DFT results

[DFT (r2SCAN)] ErGe2Ru2 in I4/mmm: real permittivity ε′ at 633 nm = 5.5, imaginary part of the relative permittivity at 633 nm = 16
[DFT (r2SCAN)] Sb7SnZr4 in Pm: electron occupation of the 4d subshell per zirconium atom = 3.2, occupied Zr 4d band centre relative to EF = -2.28 eV, electron occupation of the 5s subshell per tin atom = 1.4, occupied Sn 5s band centre relative to EF = -7.46 eV, electron occupation of the 5p subshell per tin atom = 2.6, occupied Sn 5p band centre relative to EF = -3.38 eV